DFT results

non-crystalline In–Ga–Zn oxide with [In]:[Ga]:[Zn] = 1:3:6, Zn atom (bonded to 4 O; 2.05 Å from the defect) at an O vacancy with one H 4.0 Å away (charge -1; as H on metal; the missing O was bonded to 2 Ga and 2 Zn; the metals nearest to the vacant site are Ga at 1.3 Å, Zn at 1.8 Å, Zn at 2.0 Å, Zn at 3.1 Å and Ga at 3.6 Å)
functional: LAK on r2SCAN geometries
remark: such values missed their lab check; a learned potential made the glass; metals trap two of the electrons, and in HSE06 such forms are almost never as stable as charge +1; includes a lasting rearrangement of the glass; the sign means little, as η is near 1
⁶⁷Zn quadrupolar coupling constant C_Q: 19.8 MHz

wurtzite ZnO (P63mc), Re on Zn's site, charge +2, spin 3/2, about Cs symmetry, nucleus: O with 3 Zn at 2.03 to 2.07 Å and 1 Re at 2.04 Å, 2.04 Å from the atom with the most spin
functional: DD-PBE0 on HSE06 geometries
a$_{iso}$(¹⁷O): -1.75 MHz
¹⁷O anisotropic HFCC A$_{aniso}$ (A∥ = A$_{iso}$ + 2A_aniso): 3.37 MHz
quadrupolar coupling constant χ of oxygen-17: -2.25 MHz
Voronoi atomic spin population ρ: 0.127 electrons

isolated Hf atom adsorbed at the B-type ledge of Al(111) (triangular microfacet geometry)
functional: transition-state theory on r2SCAN+rVV10
remark: this method missed its lab check on barriers; the adatom is metastable, as it's lower once it enters or rearranges the surface; the prefactor is assumed, and may be tenfold off; only a scale, as the barrier is under 3 kT
per-path rate constant for interlayer exchange down the step at 25 °C: 4.4e+11 s⁻¹
per-path rate constant for interlayer exchange down the step at 100 °C: 5.9e+11 s⁻¹
per-path rate constant for interlayer exchange down the step at 250 °C: 8.2e+11 s⁻¹
per-path rate constant for interlayer exchange down the step at 400 °C: 9.8e+11 s⁻¹

the intermediate in the aqueous cleavage of the Al-N bond of Al(OH)2(H2O)-NHAl(OH)2(H2O) (a cluster model of AlN) by HBr, 3 further explicit waters, etchant at 1 mol/L, its parts already together, a path on which the metal first binds the new group; at this point: with the bond whole and a new group other than water on the metal
functional: B3LYP-D4/C-PCM
Al–N distance to the leaving group: 1.987 Å
new Al–Br bond length: 2.618 Å
angle between the newly bound group and the leaving group at the reaction center: 89 degrees

bixbyite In$_{2}$O$_{3}$ (Ia-3, No. 206), vacancy on the indium sublattice next to a nitrogen-on-oxygen substitution, charge +1, spin 1/2, on the In site with 6 O at a mean 2.19 Å, about C1 symmetry, nucleus: O with 1 N at 1.36 Å and 2 In at 2.30 to 2.33 Å, 1.36 Å from the atom with the most spin, mean of 2 alike
functional: r2SCAN on HSE06 geometries
remark: this charge is never the stable one
quadrupolar coupling constant χ of oxygen-17: -10.9 MHz
Voronoi atomic spin population ρ: 0.119 electrons

AlNTi$_{2}$ (P6$_{3}$/mmc, No. 194), MAX-phase structure, in shear on (0001) along [1-100], other stresses relaxed
functional: r2SCAN
remark: this method missed its lab check
ideal shear strength (first maximum of the true stress): 12.7 GPa
ideal-strength-to-shear-modulus ratio: 0.091

hydrogenated amorphous silicon, with 10% H (modelled as H12Si108), reaction Si-Si + CH3OH → Si-OCH3 + H-Si of one molecule with one Si-Si bond, at one 2.36 Å bond picked as typical, with the attacked Si bonded to 4 Si, and the leaving Si to 4 Si at angles of 88°, 102° and 111° to the bond
functional: r2SCAN+rVV10
remark: this method missed its lab check on reaction energies; a learned potential made the glass; some cells of the glass have a lower form
reaction free energy ΔG (T = 25 °C, p = 1 bar for each gas): 1.74 eV
reaction free energy ΔG (T = 400 °C, p = 1 bar for each gas): 2.49 eV
reaction free energy ΔG (T = 900 °C, p = 1 bar for each gas): 3.44 eV

rhombohedral perovskite AlLaO$_{3}$, hafnium-on-aluminum substitution next to a calcium-on-lanthanum substitution, in its lowest form at each charge
functional: HSEsol
remark: rough, as the host's stress is far from linear; depends on the cell's size; not checked against measurements
dε(+1/0)/dP, referenced to the VBM: -7 meV/GPa
linear pressure coefficient of E$_{CBM}$ − ε(+1/0): -4 meV/GPa